{"compound": "silica", "space_group": "Cm", "system": "point defect Al_Si", "method": "r²SCAN, against HSE06's band edges", "acceptor CTL w.r.t. VBM [eV]": 3.09, "deepest defect level measured from the nearest band edge [eV]": 3.09}
{"compound": "ordered AlSb0.75As0.25", "space_group": "P-43m", "system": "point defect Co_Al", "method": "r²SCAN+rVV10, against HSE06's band edges", "acceptor CTL w.r.t. VBM [eV]": 0.30, "deepest defect level measured from the nearest band edge [eV]": 0.30}
{"compound": "Sn2Be2AsP3", "space_group": "C2", "system": "point defect In_Sn", "method": "a hydrogen-like model (on r²SCAN's band mass)", "remark": "a hydrogen-like estimate", "acceptor CTL w.r.t. VBM [eV]": 0.03, "deepest defect level measured from the nearest band edge [eV]": 0.03}
{"compound": "forsterite (Mg2SiO4)", "space_group": "Pnma", "system": "B on Si's site", "method": "r²SCAN, against HSE06's band edges", "acceptor CTL w.r.t. VBM [eV]": 2.57, "deepest defect level measured from the nearest band edge [eV]": 2.57, "peak emission energy Eem of the defect [eV]": 2.56, "classical barrier for nonradiative carrier capture [eV]": 1.04}
{"compound": "ordered Mg0.25Cd0.75Te", "space_group": "P-43m", "system": "point defect O_i", "method": "r²SCAN+rVV10, against HSE06's band edges", "acceptor CTL w.r.t. VBM [eV]": 1.37, "deepest defect level measured from the nearest band edge [eV]": 0.62}
{"compound": "Cu3POSe3", "space_group": "Cm", "system": "point defect Sn_P", "method": "a hydrogen-like model (on r²SCAN's band mass)", "remark": "a hydrogen-like estimate", "acceptor CTL w.r.t. VBM [eV]": 0.06, "deepest defect level measured from the nearest band edge [eV]": 0.06}
{"compound": "GaCdON", "space_group": "Pca2_1", "system": "point defect Ag_Cd", "method": "r²SCAN, against HSE06's band edges", "acceptor CTL w.r.t. VBM [eV]": 1.08, "deepest defect level measured from the nearest band edge [eV]": 0.58, "peak emission energy Eem of the defect [eV]": 0.07, "classical barrier for nonradiative carrier capture [eV]": 0.00}
{"compound": "monoclinic Cu2SiS3", "system": "point defect Fe_Si", "method": "r²SCAN, against HSE06's band edges", "acceptor CTL w.r.t. VBM [eV]": 0.21, "deepest defect level measured from the nearest band edge [eV]": 0.60, "peak emission energy Eem of the defect [eV]": 1.76, "classical barrier for nonradiative carrier capture [eV]": 7.53}
{"compound": "ordered AlSb0.125As0.875", "space_group": "F-43m", "system": "point defect Sn_Sb", "method": "r²SCAN, against HSE06's band edges", "acceptor CTL w.r.t. VBM [eV]": 0.81, "deepest defect level measured from the nearest band edge [eV]": 0.81}
{"compound": "pyrochlore yttrium pyrogermanate", "space_group": "Fd-3m", "system": "point defect Zn_Y", "method": "r²SCAN, against HSE06's band edges", "acceptor CTL w.r.t. VBM [eV]": 1.27, "deepest defect level measured from the nearest band edge [eV]": 1.27}
{"compound": "Mg4CdSe5", "space_group": "P3m1", "system": "P on Se's site", "method": "r²SCAN+rVV10, against HSE06's band edges", "acceptor CTL w.r.t. VBM [eV]": 1.03, "deepest defect level measured from the nearest band edge [eV]": 1.03, "peak emission energy Eem of the defect [eV]": 1.23, "classical barrier for nonradiative carrier capture [eV]": 1.06}
{"compound": "NASICON-type BaTi4P6O24", "system": "point defect Na_Ba", "method": "r²SCAN, against HSE06's band edges", "acceptor CTL w.r.t. VBM [eV]": 1.01, "deepest defect level measured from the nearest band edge [eV]": 1.01, "peak emission energy Eem of the defect [eV]": 2.42, "classical barrier for nonradiative carrier capture [eV]": 1.21}